Computed values

[HSE06] substitutional Mg on the Ga site near the a-SiO2/a-InGaZnO4 interface, model 2, 3.9 Å into the a-InGaZnO4 from interface 1 (remark: one site in one model; shallow levels aren't counted): stable charge with the Fermi level at the VBM of amorphous InGaZnO4 = 1 e, stable charge with the Fermi level at the CBM of amorphous InGaZnO4 = -1 e